PBE run on TiTaSi4 in Amm2, No. 38, (010)-oriented surface, 5.3 Å thin film (remark: doubtful: it includes the strain energy of another functional's geometry) finished: γ_surf = 1.92 J m⁻²